At the r²SCAN level, an O atom (bonded to 2 In and 1 Ga; 3.06 Å from the defect) at interstitial H (charge -1; as a hydroxyl; nearest metals Zn at 2.4 Å, Zn at 2.6 Å, In at 2.8 Å, In at 2.8 Å and In at 2.9 Å) in amorphous InGaZnO4 (remark: such values missed their lab check; a learned potential made the glass; it may ionize in a larger cell; metals trap two of the electrons, and in HSE06 such forms are almost never as stable as charge +1) shows a quadrupole coupling C_Q of ¹⁷O of 4.96 MHz and a field-gradient asymmetry η of 0.51.